| crystal | space group | system | method | remark | result |
|---|---|---|---|---|---|
| α-Al₂O₃ | R3̄c | substitutional Ni impurity at the Al site, q = +1 | r2SCAN meta-GGA | - | on-site force constant of Ni (softest direction) 34.2 eV/Å²; on-site force constant of Ni (intermediate direction) 36.1 eV/Å²; on-site force constant of Ni (stiffest direction) 36.1 eV/Å² |
| SiFI(a) → SiF(a) + I(a) on the Si-terminated (110) face of Mo₃Si | - | - | harmonic transition-state theory on RPBE//rev-vdW-DF2 | - | log10 of the forward rate constant in s⁻¹ (200 °C) 10.6; log10 of the forward rate constant in s⁻¹ (300 °C) 11.0; log10 of the forward rate constant in s⁻¹ (400 °C) 11.3; log10 of the backward rate constant in s⁻¹ (300 °C, per site at unit coverages) 10.2 |
| rhombohedral ZnInGaO₄ | R3m | substitutional W impurity at the In site, orientationally averaged, ordered configuration, 1×10²⁰ cm⁻³ defects in the +3 charge state, without scattering by free carriers | HSE06 (partly with r²SCAN force constants) + T-matrix and Boltzmann transport | the same calculation in r2SCAN missed its lab check on dopants that give free carriers; the change in the bonds probably reaches beyond the atoms calculated; the real, disordered material conducts heat much less well | lattice thermal conductivity at 300 K (with only the defect's mass change) 23.4 W/(m K) |
| amorphous Ta2O5 with 4.7 OH per nm² | - | reaction O-H* + Hf(MeCp)2Me(OMe) → O-Hf(MeCp)2Me* + MeOH (Hf(MeCp)2Me(OMe) = methoxo(methyl)bis(methylcyclopentadienyl)hafnium), 1.27 nm² cell, gas at 10 Pa | transition-state theory on r²SCAN+rVV10 | this method missed its lab check on sticking probabilities; one patch of a glass that a learned potential made; the adsorbed molecule has a nearly broken bond; the slab has a lower form; with estimated vibrations | log10 of the prefactor of the reaction from the adsorbed state in s⁻¹ (250 °C) 13.7; log10 of the rate constant of the reaction from the adsorbed state in s⁻¹ (250 °C) 6.7 |
| amorphous InGaZnO_x (In/Ga/Zn molar ratio 4/1/1) | - | O atom (bonded to 3 In; 2.48 Å from the defect) at an O vacancy (charge 0; the missing O was bonded to 1 In and 2 Ga; nearest metals Ga at 1.4 Å, In at 1.9 Å, Ga at 2.0 Å, In at 3.5 Å and In at 3.6 Å) | LAK on r²SCAN geometries | such values missed their lab check; a learned potential made the glass | quadrupole coupling C_Q of ¹⁷O 4.73 MHz |
| GaN | - | substitutional Cu impurity at the Ga site, charge +1, spin 3/2, about C3v symmetry, nucleus: N with 1 Cu at 1.96 Å and 3 Ga at 1.97 to 1.98 Å, 1.96 Å from the atom with the most spin, mean of 3 alike | r²SCAN on HSE06 geometries | - | quadrupole coupling eQVzz/h of ¹⁴N 1.16 MHz; net spin on the atom (in its Voronoi cell) 0.369 electrons |
| WZ Ga₀.₆₇Sc₀.₃₃N(0001) between N-terminated MoN(0001) plates with no voltage across them | - | 8 cation planes thick, ordered alloy with zigzag chains of the rarer cation, NiAs-type MoN strained to fit the film, abrupt single-domain model, planes counted from the interface that the polarization points away from | r²SCAN+rVV10 | not checked against measurements; an electrode reconstructed | out-of-plane polar cation-anion offset in cation plane 1 0.50 Å; out-of-plane polar cation-anion offset in cation plane 2 0.56 Å; out-of-plane polar cation-anion offset in cation plane 3 0.58 Å; out-of-plane polar cation-anion offset in cation plane 4 0.58 Å; out-of-plane polar cation-anion offset in cation plane 5 0.57 Å; out-of-plane polar cation-anion offset in cation plane 6 0.56 Å |
| gas-phase reaction MoBr4 + NH3 → MoBr3(NH2) + HBr | - | - | ωB97M(2)//PBE0-D3(BJ) | not checked against measurements; the barrier from the reactants' complex may be much higher | activation enthalpy at 298 K (one step, from separated reactants) 68.9 kJ/mol |
| neutral H atom interacting with a neutral Zr atom in vacuum | - | lowest-energy state found, zero impact parameter, as a function of c.m. collision energy | scalar-relativistic LDA | not checked against measurements | distance of closest approach (at 1000 eV) 0.181 Å; distance of closest approach (at 3000 eV) 0.0960 Å |
| originally adsorbate-free (111) facet of bixbyite In₂O₃ after an uptake of 1.7 HBr per nm² | - | in-plane supercell area: 1.78 nm2 | RPBE//r²SCAN+rVV10 | - | shift of the vacuum level from the unmodified surface (against the potential deep in the slab) 0.00 eV |
| Al | Fm-3m | free-standing 2.3 nm thick (111) film, 10 atomic layers, 300 K, current along [10-1] | r2SCAN meta-GGA | not checked against measurements | ballistic conductance per width 34.7 G₀/nm; ballistic conductance per cross-sectional area 1.17 ×10¹⁵ S/m²; ratio to the bulk's ballistic conductance per area 0.849; ratio to the bulk's conductivity (at the same constant relaxation time) 0.709 |
| CH₃C(O)CC(CH)O(ads) → CH₂C(O)CC(CH)O(ads) + H(ads) on the Mo(110) surface | - | - | harmonic transition-state theory on optB88-vdW//rev-vdW-DF2 | the same calculation in rev-vdW-DF2 missed its lab check on barriers | log10 of the forward rate constant in s⁻¹ (200 °C) 4.2; log10 of the forward rate constant in s⁻¹ (300 °C) 5.7; log10 of the forward rate constant in s⁻¹ (400 °C) 6.7; log10 of the backward rate constant in s⁻¹ (300 °C, per site at unit coverages) 5.2 |